formula & space group & case & method & remark & result \\
\hline
rock-salt AgF & Fm-3m & r2SCAN structure & r2SCAN with spin–orbit coupling + Boltzmann transport with a constant mean free path & the same calculation in r2SCAN missed its lab check; its Fermi surface is small, so slight doping could change this greatly; it has a gap, or nearly one, in some functional, so may be no metal; the lattice has imaginary phonons at 295 K in one or more functionals & 1/(e·abs(mean RH)) at 295 K 0.0889 ×10²² cm⁻³; Hall mobility μH at 295 K per nanometer of mean free path 1.78 cm²/Vs \\
gaseous P(SiH3)⁻ & - & doublet, anion of: (silyl)phosphorus & ωB97X-D3(BJ) & - & vibrational zero-point energy 0.649 eV; lowest harmonic vibrational frequency 388 cm⁻¹; max. harmonic vib. freq. 2099 cm⁻¹ \\
amorphous InGaZnO_x (In/Ga/Zn molar ratio 4/2/3) & - & O atom (neighbours In at 2.16 Å (which has 5 O), In at 2.17 Å (6 O), In at 2.20 Å (6 O), In at 2.26 Å (6 O)), defect-free, quenched sample 2, 1 eV broadening, energy scale calibrated to ZnO's measured peak & LAK with a full core hole on r2SCAN geometries & such values missed their lab check; a learned potential made the glass & oxygen K-edge XAS onset (0.25 Mb cross-section threshold) 531.52 eV; O K-edge XAS centroid (528–548 eV) 538.38 eV; O K-edge XAS peak position (1st of 2 peaks) 533.5 eV; photon energy of O K-edge absorption peak 2 of 2 538.7 eV \\
α-cristobalite SiO2(101) with 4.9 single silanols per nm² & - & reaction O-Mo(NtBu)2(NMe2)* + H → O-Mo(NtBu)2* + HNMe2 (ligand's removal by a hydrogen atom; following O-H* + Mo(NtBu)2(NMe2)2 → O-Mo(NtBu)2(NMe2)* + HNMe2; the grafted Mo is bonded to one O of the surface), 1.63 nm² cell & HSE06-D3(BJ)//r2SCAN+rVV10 & not checked against measurements; the surface has already gained unpaired spins & adsorption energy of the reactant before it reacts (negative values mean binding) -0.80 eV \\